Computed values

formula & theory & remark & transition-state energy relative to the separately adsorbed reactants [eV] \\
\hline
C$_{2}$H$_{5}$ + O → C$_{2}$H$_{4}$ + OH reaction with all species adsorbed on Co(0001) & r2SCAN+rVV10//rev-vdW-DF2 & the same calculation in rev-vdW-DF2 missed its lab check & 0.93 \\
elementary step Si$_{3}$H$_{8}$(ads) + Br(ads) → SiH$_{3}$SiH$_{2}$SiH$_{2}$(ads) + HBr(ads) on the Si-terminated (110) surface of Mo$_{3}$Si & optB88-vdW//rev-vdW-DF2 & the same calculation in rev-vdW-DF2 missed its lab check & 1.11 \\